| compound | space group | system | expt. | theory | result |
|---|---|---|---|---|---|
| N5Y4Zr | I4/m | - | - | r²SCAN | elongation of the equilibrium shape 1; flatness of the equilibrium shape 1.04; mean surface energy of the equilibrium shape 1.208 J/m²; formation energy of a 5 nm particle -1.809 eV per atom; sphericity of the equilibrium shape 0.81 |
| CaO2V | R-3m | - | - | r2SCAN+rVV10 | net magnetic moment 0.00 μB per atom |
| MnNi3ScZr (12-32) | R3m | - | - | r²SCAN | surface energy 2.04 J/m² |
| Co7RhPd24 | Pm-3m | - | - | r²SCAN | formation energy 0.01 eV per atom |
| Cl5Cs2ISn2 | Amm2 | - | - | r2SCAN+rVV10 | net magnetic moment 0.00 μB per atom |
| HgTe (mercury telluride) | F-43m | - | band gap 0.0 eV (zincblende, 298 K, zero-gap, direct) | HSE06+D3 | calculated band gap 0.00 eV |
| RbO3 (rubidium ozonide) | P2_1 | - | - | r²SCAN | formation energy -0.66 eV per atom |
| Hf6N8Sc | Fm-3m | osmium dissolved at low concentration | - | r²SCAN | heat of solution of Os 2.02 eV; heat of solution of Os at saturation 2.02 eV; change of volume by one atom of Os -3.7 Å³ |
| Ge7SnTe8 | R3m | - | - | HSE06 | calculated band gap with spin-orbit coupling 0.51 eV |
| SSb4Sc5 | I4/mmm | - | - | r²SCAN | shear modulus 44 GPa; Young's modulus 110 GPa |
| Ni3Sb2Sr | C2/m | - | - | r²SCAN | mean energy of a set of vacancies 0.92 eV |
| As4Ga3Ge | I-42m | - | - | r2SCAN+rVV10 | calculated band gap 0.00 eV |
| ErMoN2 | Pnma | - | - | r²SCAN | density 10.33 g/cm³; energy above competing phases -68 meV/atom; states at Fermi level 0.07 per eV per atom |
| RbAlF4 (rubidium tetrafluoroaluminate) | P4/mbm | - | - | r2SCAN+rVV10 | formation energy -3.70 eV per atom |
| Nb8Rh (02-21) | R-3 | - | - | r²SCAN | surface energy 2.60 J/m² |
| chalcopyrite As2BeSn (001) | - | - | - | r2SCAN+rVV10 | surface energy 1.08 J/m² |